β-Si3N4(0001) with 6.0 × 10¹⁴ OH/cm² and 6.0 × 10¹⁴ NH/cm², etch step (*N)2(*NH)Si(OH) + HF(g) → (*N)(*NH)SiF(OH) + *NH (HF breaking the Si-N back bond (to *N)), 1.50 nm² surface cell / HSE06-D3(BJ)//r2SCAN+rVV10 (remark: r2SCAN+rVV10 missed its lab check on barriers; the surface is metastable, as it has a lower form) / activation energy from the adsorbed state 1.31 eV / saddle-point energy relative to the separated-reactant asymptote 0.84 eV / reverse activation barrier 0.78 eV
clean Si0.5Ge0.5(100)-p(2×2) with buckled dimers, C atom (in C3H9Si; bonded to 3 H and Si; one of 3 alike) of reacted SiMe3Cl (split into C3H9Si (on Ge) and Cl (on Si)), areal coverage of 0.82 per square nanometer / r2SCAN on r2SCAN+rVV10 geometries (remark: one random arrangement of the alloy; other products may be lower) / atoms-in-molecules (AIM) charge on C in the ground state -0.72 e / Bader atomic charge q(C) in the core-hole final state, hole charge counted -1.39 e / Bader electrons gained by the adsorbate upon core-hole creation (overestimates the charge transfer) 0.36 / initial-state C 1s CLS range over like atoms (max − min) 0.11 eV
α-Al2O3 [R-3c, #167], N-N pair (N(O)–N(O)), charge +2, spin 1, about C1 symmetry, nucleus: Al with 5 O at 1.83 to 1.98 Å and 1 N at 2.12 Å, 2.9 Å from the atom with the most spin / HSE (remark: the isotropic part lacks core polarization) / smallest-magnitude principal value of the ²⁷Al hyperfine tensor 15.1 MHz / ²⁷Al principal hyperfine constant A_ii (middle in magnitude) 15.3 MHz / largest-magnitude principal component of A(²⁷Al) 25.5 MHz
free-standing (001) slab of polar orthorhombic (Pca21) ZrO2 with 6 cation layers, polar axis c, in-plane lattice relaxed, with areas as cut, with 1 × (OH⁻ added on the positive face and H⁺ added on the negative face) per 27 Å² cell / LDA on r2SCAN+rVV10 geometries (remark: not checked against measurements; rough, as the bare film leaves this phase) / H2O uptake energy of the bare film, normalised to the number of charge pairs placed on its faces (negative if favourable) 0.183 eV
SnO2 (P42/mnm) with Mo on 4.17% of the Sn sites (1.1×10²¹ cm⁻³), periodic array of neutral dopants, at the undoped r2SCAN lattice, no spin-orbit coupling / TASK on r2SCAN geometries (remark: not checked against measurements) / computed mean energy of the lowest majority-spin impurity band in the gap (above the valence band edge) 1.62 eV / computed bottom of the lowest majority-spin impurity band in the gap (above the valence band edge) 1.62 eV / computed top of the lowest majority-spin impurity band in the gap (above the valence band edge) 1.63 eV / lowest in-gap impurity-band filling (majority spin) 100 % / share on Mo of the lowest majority-spin impurity band in the gap 77 % / share on Mo's neighbors of the lowest majority-spin impurity band in the gap 8 %
gas-phase ion-pair formation e⁻ + ZnMe(NMe2) → Zn(NMe2)⁺ + CH3⁻ + e⁻ / CCSD(T)//ωB97X-D3(BJ) (remark: not checked against measurements) / thermodynamic threshold energy at 0 K 10.65 eV
acidic Al–N hydrolysis (cluster: Al(OH)2(H2O)-NHAl(OH)2(H2O), model for: AlN, etchant: aq. H3O⁺), 3 additional explicit water molecules, 1 M etchant, hydrolysis / PBE0-D3(BJ)/SMD//B3LYP-D4 (remark: this method missed its lab check; the change with temperature is unreliable; the metal has fewer neighbors than in many solids, so may react far more easily than its film; the metal may hold too few waters; ωB97M-V's barriers on metals are below measured ones; forms with a further bridge, which can be much lower, were left out) / log10 of the reaction rate per bond in 1/s from the Eyring equation at 80 °C with 1 M etchant 4.5 / log10 of the reaction rate per bond in 1/s from the Eyring equation at 160 °C with 1 M etchant 5.8
heavily tellurium-doped 3C-SiC (F-43m) with 1.56% carbon-site substitution (7.6×10²⁰ cm⁻³), periodically doped with neutral impurities, r2SCAN cell parameters from before doping, excluding SOC / HSE06 on r2SCAN geometries (remark: not checked against measurements) / rms electron–defect scattering matrix element of the dopant multiplied by supercell volume Ω, for q = 1.44 Å⁻¹ at 0.00 eV from the conduction band edge 230 eV Å³
a-SiCN:H with 39 at.% H (modeled as Si36N22C28H54), reaction Si-H + HF → Si-F + H2 of one molecule with one Si-H bond, at one 1.5 Å bond picked for a low product, with the attacked Si bonded to 1 H, 2 N and 1 C, and the leaving H to 1 Si, with the molecule beside it, before it reacts / r2SCAN+rVV10 (remark: the glass is a bond-switching model) / distance between the attacked Si and the leaving H 1.52 angstrom / internuclear distance r between the attacked silicon and the fluorine of the attacking molecule 3.57 angstrom / distance of the transferred hydrogen atom from the molecule's fluorine atom 0.95 angstrom / leaving-H to transferred-H distance 1.44 angstrom
wurtzite AlN, O-vacancy pair (O(N)–V(N)), energetically preferred configuration in each charge state / HSE (remark: not checked against measurements) / formation enthalpy change ΔH_f of the defect (q = -1, E_F = E_VBM) at -1.5% hydrostatic volumetric strain 30 meV / formation enthalpy change ΔH_f of the defect (q = -1, E_F = E_VBM) at +1.5% hydrostatic volumetric strain -44 meV / formation enthalpy change of the defect in charge state -1 with -2% equibiaxial strain in the (001) plane, Fermi energy at the valence-band edge -100 meV / formation enthalpy change of the defect in charge state -1 with +2% equibiaxial strain in the (001) plane, Fermi energy at the valence-band edge -52 meV / strain-induced shift in formation energy for the lowest-energy defect orientation, uniaxial stress along [100], -1% strain, q = -1, E_F = E_VBM -28 meV / strain-induced shift in formation energy for the lowest-energy defect orientation, uniaxial stress along [100], +1% strain, q = -1, E_F = E_VBM -43 meV
InGaZnO4 (amorphous, OH coverage 6.9 nm⁻²), reaction O-H* + BCl3 → O-BCl2* + HCl (first ligand exchange), 1.16 nm² supercell / r2SCAN+rVV10 (remark: not checked against measurements; one patch of a glass that a learned potential made; other bonds change too) / energy of reaction ΔE_r (reactants and products both separated) -1.02 eV
restructured bare (001) surface of monoclinic HfO2 following exchange of 8.5 oxygen atoms per nm² for 2 F apiece, 1.05 nm² surface cell / rev-vdW-DF2//r2SCAN+rVV10 (remark: a rebuilt layer, which a real surface needn't reach) / vacuum level shift relative to the unmodified surface, referenced to the electrostatic potential deep in the slab 1.21 eV
bare Ru(0001), reaction Ru(chd)(CO)3 → Ru(chd)(CO)2* + CO* (Ru(chd)(CO)3 = tricarbonyl(1,3-cyclohexadiene)ruthenium) at a full inhibitor layer of ethanol (bound by EtOH → C2H5O* + ½ H2; 5.7 per nm²), less one molecule per cell,, 1.57 nm² cell, gas at 10 Pa / transition-state theory on optB88-vdW//r2SCAN+rVV10 (remark: not checked against measurements; from a constrained structure, not a true saddle; the inhibitors move aside, over an unknown barrier; the rate leaves out the wait in a deeper state, so may be far too fast; the top may be a constrained point on the way into the layer; with estimated vibrations) / log10 of the rate constant from the adsorbed state in s⁻¹ at 250 °C -0.8
zinc blende InP [F-43m, #216], native In interstitial (In(i)), charge +2, spin 1/2, about Td symmetry, nucleus: P with 4 In at 2.55 Å, 10.55 Å from the atom with the most spin, mean of 12 alike / r2SCAN on HSE06 geometries / spin density integrated over the atom's Voronoi cell 0.004 electrons
alpha-quartz SiO2, oxygen–silicon divacancy (V(O)–V(Si)), charge 0, atom: Si with 4 O at 1.61 to 1.69 Å, 1.4 Å from the defect / HSE06 ΔSCF on r2SCAN geometries (remark: such values missed their lab check; the pair came apart as it relaxed; the frozen core may make Si's shifts 10 to 20% too large) / Si 2p core-electron binding energy shift (ΔCEBE) relative to the pristine lattice 0.58 eV
Si(100)-p(2×2) (clean, buckled dimers), C atom (bonded to 3 H and O) of intact adsorbed SiMe3(OMe), areal coverage of 0.85 per square nanometer / r2SCAN ΔSCF on r2SCAN+rVV10 geometries (remark: its lab check passed, but had no case like this; at best metastable, as a reacted form is lower; less sure, as electrons probably drifted into a level that the hole pulls down) / C 1s core-electron binding energy (CEBE) from the adsorbate-free substrate's vacuum level on a scale anchored to one measured line 292.00 eV
reaction RuCp2* + H* → Ru(Cp)* + CpH* on Ru/Si-terminated CsCl-type RuSi(110) / rev-vdW-DF2 (remark: this method missed its lab check; the path may rise further; only an estimate, as no saddle converged) / activation barrier with respect to the separately adsorbed reactants 0.13 eV
3C-SiC [F-43m], Fe on Si's site, charge -1, 5 unpaired electrons / GGA-PBEsol (remark: its small supercell probably lowers the symmetry) / shortest Fe–C distance around Fe (×4) 1.98 angstrom / radial force constant k_r between Fe and each of its 4 nearest C neighbours 8.4 eV/Å²
Ca-alloyed BaTiO3 perovskite with 2 Ca on the Ba sublattice per 8 formula units, single SQS realization in space group P4mm, no external stress, a ≤ b ≤ c in the pseudocubic frame / LDA (remark: not checked against measurements) / lattice parameter along the a axis 3.893 angstrom / b lattice parameter 3.893 angstrom / lattice constant c 3.971 angstrom / V/Z 60.19 Å^3
gas-phase reaction Sn(NHMe)4 → SnH(NHMe)3 + HN=CH2 / ωB97M-V//PBE0-D3(BJ) (remark: not checked against measurements) / single-step barrier height in enthalpy at 298 K 232.4 kJ mol⁻¹ / ΔG‡ (298 K, 1 bar), one step 235 kJ mol⁻¹ / ΔG‡ (500 K, 1 bar), one step 235 kJ mol⁻¹ / ΔG‡ (700 K, 1 bar), one step 235 kJ mol⁻¹
stack of α-In2Se3-type In2S3 (fourfold side up), α-In2Se3-type In2S3 (fourfold side down) and α-In2Se3-type In2S3 (fourfold side down) (bottom to top) in AcBbA BcCaB CaAbC stacking, stacking written from the bottom layer up, anion sites capitalized / LDA (remark: not checked against measurements; rough, as the gap is nearly or fully closed) / interplanar spacing across the van der Waals gap between layers 1 and 2 from the bottom 2.824 angstrom / interplanar spacing across the van der Waals gap between layers 2 and 3 from the bottom 2.733 angstrom
slab of Ge(110) whose top-layer atoms are each capped with one H, etch step (*Ge)(*GeH)2GeH + HCl(g) → (*Ge)(*GeH)2GeCl + H2(g) (HCl replacing H), 1.36 nm² surface cell / r2SCAN+rVV10 (remark: this method missed its lab check on barriers; a state may be no true minimum) / reverse barrier from the adsorbed products 1.90 eV
amorphous In-Ga-Zn oxide (In:Ga:Zn = 1:3:2), Zn atom (neighbours O at 1.90, 2.01, 2.08 and 2.20 Å; nearest metal Zn at 3.04 Å; 3.81 Å from the defect) at an O vacancy (charge +2; the missing O was bonded to 3 Ga; nearest metals Ga at 1.7 Å, Ga at 1.9 Å, Zn at 3.1 Å, Zn at 3.3 Å and Ga at 3.4 Å) / r²SCAN (remark: such values missed their lab check; a learned potential made the glass; includes a lasting rearrangement of the glass) / nuclear quadrupole coupling constant C_Q of ⁶⁷Zn 40.0 MHz / asymmetry parameter η of the electric field gradient tensor 0.35
gold cluster containing 5 atoms, supported on platinum(111), most stable structure that is 3D or stands on the surface / r2SCAN+rVV10 (remark: the program warned about an electronic state) / min. d(Au–Au), intracluster 2.72 angstrom / d_min(Pt_surf) 2.67 angstrom / net atomic charge summed over the cluster, Bader method 0.04 e / net spin magnetization of the cluster by Hirshfeld partitioning 0.0 μB / cluster–support adhesion energy, E_adh (gas-phase cluster fixed in the adsorbed geometry as reference, positive for binding) 9.56 eV
H abstraction from SiH2N(C(CH3)(NCH3))(CH3)* by the Si-terminated NiSi2(111) surface to give SiHN(C(CH3)(NCH3))(CH3)* and H* / r2SCAN+rVV10//rev-vdW-DF2 (remark: the same calculation in rev-vdW-DF2 missed its lab check) / transition-state energy relative to the adsorbed reactant 0.52 eV
AlN in the wurtzite structure with 12.5% Mg and 12.5% Hf cation substitution in the form of all-dopant cation columns along the c direction, relaxed lattice, Al36Mg6Hf6N48 simulation cell / r²SCAN (remark: not checked against measurements) / cell parameter a 3.210 angstrom / c 5.002 angstrom
amorphous indium gallium zinc oxide with an atomic ratio of In:Ga:Zn = 1:1:2, Ga atom (neighbours O at 1.85, 1.88 and 1.90 Å; nearest metal Ga at 3.14 Å; 1.73 Å from the defect) with the most spin in its sphere at an O vacancy (charge +1; the missing O was bonded to 2 Ga and 1 Zn; nearest metals Ga at 1.7 Å, Ga at 2.2 Å, Ga at 3.1 Å, Zn at 3.3 Å and Zn at 3.4 Å) / r²SCAN (remark: a learned potential made the glass; this form is never the stable one in HSE06) / atomic s spin population ρ_s in the PAW sphere 0.077 electrons / p-orbital spin population in the atom's PAW sphere 0.074 electrons / on-site d spin population (PAW sphere) 0.009 electrons
gaseous FeCpH(CO), name: carbonyl(cyclopentadienyl)hydridoiron / ωB97X-D3(BJ) / shortest Fe–C bond length (central atom to ligand) 1.800 angstrom / center-to-ligand d_max(Fe–C) 2.219 angstrom / distance between the central Fe atom and a coordinating H atom 1.536 angstrom / ∠C–Fe–Cp 137 degrees / θ(C–Fe–H) 91 degrees / Cg–Fe–H angle (Cg = Cp ring centroid) 131 degrees
an isolated pair of neutral Sc and Sn atoms, lowest electronic state found, relative to the separate atoms / scalar-relativistic ωB97M-V (remark: not checked against measurements) / interaction energy at a separation of 1.2 Å 74.50 eV / interaction energy at a separation of 1.3 Å 50.39 eV / interaction energy at a separation of 1.4 Å 34.09 eV / interaction energy at a separation of 1.5 Å 22.76 eV / interaction energy at a separation of 1.6 Å 15.08 eV / interaction energy at a separation of 1.8 Å 6.352 eV
clean anatase TiO2(101) surface, ordered monolayer of the phosphonic acid C11H25O4P (R-PO(OH)2 → RPO3H* + H*, R = 11-hydroxyundecyl, H* on a surface anion), 2.58 molecules per square nanometre, with 1 in the computational cell / r2SCAN+rVV10 on rev-vdW-DF2 geometries (remark: not checked against measurements) / average reaction energy per adsorbate (uncoated surface and gas as reference, negative = favourable) -3.42 eV
reaction Ta(N(CH3)2)3(NH)* → Ta(HN(CH3)2)(N(CH3)2)2N* on N-terminated ε-TaN(10-11) / RPBE//rev-vdW-DF2 / transition-state energy relative to the adsorbed reactant 1.28 eV
isolated Mo adatom at an Al-alloyed close-packed step edge on Mo(110) (Al in alternate edge sites) / transition-state theory on r2SCAN+rVV10 (remark: this method missed its lab check on barriers; the adatom is metastable, as it's lower once it enters or rearranges the surface; the slab's magnetism may be an artefact; the added element's arrangement is assumed; the prefactor is assumed, and may be tenfold off) / per-path rate constant for interlayer exchange down the step at 25 °C 24 s⁻¹ / per-path rate constant for interlayer exchange down the step at 100 °C 3700 s⁻¹ / per-path rate constant for interlayer exchange down the step at 250 °C 1.2e+06 s⁻¹ / per-path rate constant for interlayer exchange down the step at 400 °C 2.9e+07 s⁻¹